DFT results

Ba3LaO4 in C2/m by GGA-PBEsol → N(E) within ~0.4 eV of EF 0.226 states/eV per atom
FeCo₂In₄ in I4/mmm by LDA (remark: doubtful) → N(E) within ~0.4 eV of EF 0.811 states/eV per atom, spin polarization near the Fermi level -17.92 %, largest on-site spin moment 1.514 μB
ZrW2AlC2 in P63/mmc, on the lattice of ZrTa2AlC2 by MS2 → N(E) within ~0.4 eV of EF 0.502 states/eV per atom
Hf₂TiSnS₄Se₄ in C2/m by r²SCAN+rVV10 → N(E) within ~0.4 eV of EF 0.132 states/eV per atom